Simulation summary

a perovskite cell of 8 CaTiO3 units with co-substitution of 2 Ca by Na and 2 Ti by Nb (single stress-free SQS cell, P1, axes a_pc ≤ b_pc ≤ c_pc) was studied in DFT (LDA) (remark: not checked against measurements; the perovskite cell's tilts and polarity may come from its cation order), where its mean metal–anion–metal bridging angle between octahedra equals 153.0 deg and its maximum absolute deviation of the lattice angles α, β, γ from 90° equals 1.2 deg.